First-principles data

When the etch step *Al + *OH + HF(g) → *Al-F + H2O(g) (HF turning OH into H2O) on amorphous Al2O3 with 7.2 OH per nm² (1.11 nm² cell) is calculated with HSE06-D3(BJ)//r2SCAN+rVV10 (remark: not checked against measurements; a better way to the gas may need less; one patch of a glass that a learned potential made; other bonds change too; the surface is metastable, as it has a lower form), the product desorption energy is 0.68 eV.